Calculated properties

MnAu$_{2}$Ag$_{6}$ [C2/m] / PBEsol / formation enthalpy: 0.02 eV atom⁻¹
Na$_{4}$Ag$_{2}$PSb [Amm2], germanium dopant on an antimony site, 1-in-4 replacement / LDA (remark: doubtful: the moment doesn't fit the electron count, so bands are partly filled on this k-mesh) / net μ$_{spin}$ per cell: 0.815 μ_B / max. atomic spin moment m$_{s}$: 0.403 μ_B